Calculations on In2Ga2Se2STe (space group Cm, #8) with r2SCAN+D3(BJ) yield a mean distance from Se to its 3 nearest neighbours of 2.575 Å and a mean distance from S to its 3 nearest neighbours of 2.466 Å.

With r2SCAN+rVV10, we obtain for Pb3Sn3SeS5 (space group Cm) a mean distance from Se to its 3 nearest neighbours of 2.852 Å and a mean distance from S to its 3 nearest neighbours of 2.773 Å.